Computed values

At the B2GP-PLYP-D3(BJ)//ωB97X-D3(BJ) level, the gas-phase dissociative ionization e⁻ + Ni(CO)2(py) → Ni(CO)(py)⁺ + CO + 2 e⁻ (py: pyridine) (remark: not checked against measurements; the double hybrid and the other functionals disagree) shows a thermodynamic energy threshold E<sub>thr</sub> at 0 K of 9.01 eV.
At the r2SCAN-D4//ωB97X-D3(BJ) level, the gas-phase dissociative ionization e⁻ + MeN=CH2 → CH2NCH2 + H⁺ + 2 e⁻ (parent molecule: N-methylmethanimine) shows a thermodynamic energy threshold E<sub>thr</sub> at 0 K of 17.04 eV.
At the PBE0-D3(BJ)//ωB97X-D3(BJ) level, the gas-phase ion-pair formation e⁻ + MoCpH2 → MoCpH⁺ + H⁻ + e⁻ (remark: not checked against measurements) shows a thermodynamic energy threshold E<sub>thr</sub> at 0 K of 8.40 eV.
According to PBE0-D3(BJ)//ωB97X-D3(BJ), dissociative electron ionisation of an isolated CHF<sub>2</sub>Br molecule giving neutral CHFBr, F⁺ and 2 outgoing electrons has a thermodynamic energy threshold E<sub>thr</sub> at 0 K of 22.33 eV.
At the CCSD(T)//ωB97X-D3(BJ) level, the gas-phase ion-pair formation e⁻ + SnOF → SnO⁺ + F⁻ + e⁻ (remark: not checked against measurements) shows a thermodynamic energy threshold E<sub>thr</sub> at 0 K of 9.27 eV.
According to ωB97M-V//ωB97X-D3(BJ), the gas-phase dissociative electron attachment e⁻ + AsMe2Ph → AsMe2⁻ + Ph (remark: not checked against measurements) has a thermodynamic energy threshold E<sub>thr</sub> at 0 K of 2.58 eV.
At the r2SCAN-D4//ωB97X-D3(BJ) level, the GeCl<sub>3</sub>⁻ + SiCl<sub>3</sub> channel of dissociative attachment to Ge(SiCl<sub>3</sub>)Cl<sub>3</sub> in the gas phase (remark: not checked against measurements) shows a thermodynamic energy threshold E<sub>thr</sub> at 0 K of -1.04 eV.
At the ωB97M-V//ωB97X-D3(BJ) level, the gas-phase dissociative electron attachment e⁻ + PGMEA → CH3OCH2C(CH3)OC(O)CH3 + H⁻ (parent molecule: 1-methoxy-2-propyl acetate) (remark: not checked against measurements) shows a thermodynamic energy threshold E<sub>thr</sub> at 0 K of 3.40 eV.
According to r2SCAN-D4//ωB97X-D3(BJ), the gas-phase ion-pair formation e⁻ + RhCp(py) → Rh(py)⁺ (rearranged) + Cp⁻ + e⁻ (py: pyridine) (remark: not checked against measurements) has a thermodynamic energy threshold E<sub>thr</sub> at 0 K of 8.42 eV.
At the CCSD(T)//ωB97X-D3(BJ) level, the gas-phase ion-pair dissociation e⁻ + B<sub>2</sub>(OH)<sub>4</sub> → HOB(OH)B(O)OH⁺ (rearranged) + H⁻ + e⁻ (parent molecule: tetrahydroxydiboron) (remark: not checked against measurements) shows a thermodynamic energy threshold E<sub>thr</sub> at 0 K of 8.82 eV.
At the PBE0-D3(BJ)//ωB97X-D3(BJ) level, dissociative electron ionisation of an isolated MoF<sub>4</sub> molecule giving neutral MoF<sub>3</sub>, F⁺ and 2 outgoing electrons (remark: not checked against measurements) shows a thermodynamic energy threshold E<sub>thr</sub> at 0 K of 21.87 eV.
According to B2GP-PLYP-D3(BJ)//ωB97X-D3(BJ), the gas-phase dissociative electron attachment e⁻ + In(OiPr) → In⁻ + OiPr (remark: not checked against measurements; an atom's spin-orbit lowering may be too small) has a thermodynamic energy threshold E<sub>thr</sub> at 0 K of 3.36 eV.
According to B2GP-PLYP-D3(BJ)//ωB97X-D3(BJ), the gas-phase ion-pair dissociation e⁻ + RhH<sub>2</sub>Cl → RhHCl⁺ (rearranged) + H⁻ + e⁻ (remark: not checked against measurements; a species has a lower, rearranged form) has a thermodynamic energy threshold E<sub>thr</sub> at 0 K of 10.17 eV.
According to ωB97M-V//ωB97X-D3(BJ), the electron-impact fragmentation of SiH<sub>2</sub>FBr gas into the cation SiH<sub>2</sub>Br⁺ and the atomic anion F⁻ (remark: not checked against measurements) has a thermodynamic energy threshold E<sub>thr</sub> at 0 K of 10.88 eV.
At the CCSD(T)//ωB97X-D3(BJ) level, the gas-phase dissociative electron attachment e⁻ + ZrF(OH)2 → Zr(OH)2 + F⁻ (remark: not checked against measurements; a ground state's spin is unsure) shows a thermodynamic energy threshold E<sub>thr</sub> at 0 K of 3.67 eV.
At the B2GP-PLYP-D3(BJ)//ωB97X-D3(BJ) level, the gas-phase dissociative ionization e⁻ + BHBr2 → BBr2⁺ + H + 2 e⁻ (remark: not checked against measurements) shows a thermodynamic energy threshold E<sub>thr</sub> at 0 K of 11.39 eV.